compound & system & method & remark & pre-reaction complex (PRC) formation energy from the free gas molecule and the empty glass host [eV] \\
\hline
hydrogenated amorphous silicon carbide (SiC:H) with 42% H (modelled as Si40C44H60) & reaction Si-H + HF → Si-F + H2 of one molecule with one Si-H bond, at one 1.49 Å bond picked as typical, with the attacked Si bonded to 2 H and 2 C, and the leaving H to 1 Si & r²SCAN+rVV10 & not checked against measurements; the glass is a bond-switching model & -0.43 \\